[rev-vdW-DF2//r²SCAN+rVV10] Ni(111) at zero adsorbate coverage, removal of one surface atom as Ni(g), lateral cell area of 0.62 nm² (remark: not checked against measurements; an upper bound): ΔE_removal at the most favorable site found, with any ligands drawn from the surface = 5.96 eV
[r²SCAN+rVV10//rev-vdW-DF2] N–O bond scission of NO* to N* + O* over the Al termination of Al3Ta(110) (remark: the same calculation in rev-vdW-DF2 missed its lab check): forward activation barrier from the adsorbed reactant = 0.33 eV
[one-shot HSE06 on r²SCAN+rVV10 orbitals and geometries] a free-standing (101) film of 5 cation layers cut from tetragonal (P42/nmc) HfO2, indexed on a 3.6 × 3.6 × 5.2 Å cell, in-plane lattice relaxed, with areas as cut, bare (remark: not checked against measurements): energy of the parent bulk crystal relative to the bulk monoclinic (P21/c) phase = 155.5 meV per cation
[ωB97X-D3(BJ)] gaseous AlF(NH2)2⁺, doublet, cation of: diamidofluoroaluminium: r(Al-F) = 1.622 angstrom, minimum Al–N distance between central atom and ligand = 1.727 angstrom, longest Al(center)–N(ligand) distance = 1.935 angstrom, minimum bond angle θ(F–Al–N) = 108 degrees, widest F–Al–N angle = 141 degrees, θ(N–Al–N) = 112 degrees
[r²SCAN+rVV10] Al(111) surface, no adsorbates or surface termination groups, reaction MoO2Cl2 → MoOCl2* + O* (dissociative adsorption), 1.10 nm² slab cell (remark: other bonds change too): change in the product's energy relative to the separated reactants on including ZPE = 0.03 eV
[r2SCAN] Lu3Cu4Si4 [Immm], r2SCAN structure, axes a < b < c: resistivity–mean free path product for transport along a, constant-λ approximation = 19.8 ×10⁻¹⁶ Ω m², ρλ along the b axis at constant λ = 28.5 ×10⁻¹⁶ Ω m², ρ₀λ product along c (constant mean free path approximation) = 45.9 ×10⁻¹⁶ Ω m², ρ×λ figure of merit (constant mean free path, from the isotropic average of the conductivity tensor) = 27.9 ×10⁻¹⁶ Ω m²
[r²SCAN-D4/SMD//B3LYP-D4] reaction in water in which HF, acting with H3PO4, cleaves the Si–O bond of a Si(OSiH3)2(OH)-OSiH3 cluster used to model SiO2, with 3 extra water molecules treated explicitly, 1 mol L⁻¹ preassembled etchant, via an associative pathway (remark: this method missed its lab check; the change with temperature is unreliable): per-bond log10 TST rate (rate in s⁻¹) for 1 M preassociated etchant at T = 80 °C = 3.0, per-bond log10 TST rate (rate in s⁻¹) for 1 M preassociated etchant at T = 160 °C = 2.7
[ωB97M-V//r²SCAN+rVV10 with a CCSD(T) cluster correction] SiO2(101) surface (α-cristobalite) bearing 4.9 OH/nm² as single silanols, reaction O-H* + Si2Cl6 → O-Si(SiCl3)Cl2* + HCl (first ligand exchange; SiCl3 = trichlorosilyl), 1.63 nm² slab cell (remark: r2SCAN+rVV10 missed its lab check on barriers): Ea (relative to the adsorbed state) = 0.88 eV, ETS relative to separated reactants = 0.23 eV, Ea,rev (from adsorbed products) = 1.07 eV, ΔE‡_overall, largest rise from any state to a subsequent one, desorption step included = 0.88 eV
[rev-vdW-DF2] Si(100)-(2×1) with coadsorbed OH and H (one pair per dimer, all OH along one edge of the dimer row), band of the rock of CH3 bonded to N (mixed with the rock of CH3 bonded to C; the lower in wavenumber of 2 such; 4 modes per cell) at the reacting site after the step O-H* + Hf(NEtMe)4 → O-Hf(NEtMe)3* + HNEtMe, lateral cell size 1.2 nm² (remark: not checked against measurements; the product may have lower forms): IR band intensity per simulation cell (electric field along the surface normal) = 1.2 km/mol
[HSE06 on r²SCAN geometries] GaAs [F-43m], shear plane (111), shear direction [11-2], remaining stresses zero (remark: the same calculation in r2SCAN missed its lab check; a rough estimate, from a coarse k-mesh): ideal shear strength τ_max (estimated at the strain where the r2SCAN stress peaks) = 7.05 GPa
[r²SCAN ΔSCF] amorphous In-Zn oxide (In:Zn = 2:1), O atom (neighbours Zn at 1.97 Å (which has 4 O), In at 2.16 Å (7 O), In at 2.18 Å (5 O), In at 2.21 Å (5 O); 2.51 Å from the defect) at interstitial H (charge -1; as H on metal; nearest metals In at 1.9 Å, In at 1.9 Å, In at 3.0 Å, In at 3.1 Å and In at 3.4 Å) (remark: not checked against measurements; a learned potential made the glass; the structure isn't a minimum in HSE06; usually not the lowest form at this charge; without the cell's charged background, about 0.2 eV higher per unit of positive charge): ΔEB(O 1s) with respect to the pristine-film O average = -0.56 eV
[ωB97X-D3(BJ)] gaseous SnH2Cl⁺, singlet, cation of: chlorodihydridotin: ZPE = 0.392 eV